Simulation summary

- baddeleyite-type hafnium oxide, $\mathrm{N_{O}}$–$\mathrm{H_{i}}$, charge -1, spin 1/2, on the O site with 3 Hf at a mean 2.08 Å, about C1 symmetry, nucleus: Hf with 7 O at 2.05 to 2.26 Å, 5.71 Å from the atom with the most spin: r2SCAN on HSE06 geometries (remark: hardly checked against measurements for such a metal; this charge is never the stable one; the orbital term is left out, and may be large; the isotropic part lacks core polarization) Hf-177 isotropic HFCC 14.8 MHz, ¹⁷⁷Hf dipolar HFC A$_{dip}$ (A∥ = A$_{iso}$ + 2A_dip) -0.42 MHz